formula  system  functional  remark  shortest adsorbate-to-substrate I–Nb bond distance [angstrom]  shortest Si-Si bond length at the adsorbate/surface interface [angstrom]  longest I–Si bond in the adsorbed species [angstrom]  Si–H bond distance in the adsorbate [angstrom]
SiHI$_2$ on the Si-terminated (10-12) surface of NbSi$_2$ precovered with 6.5 Br/nm²  1.53 nm² cell  rev-vdW-DF2  the surface itself rearranges; the layer rearranges into a higher form than its reference, and a lower one may exist  3.05  2.33  2.52  1.49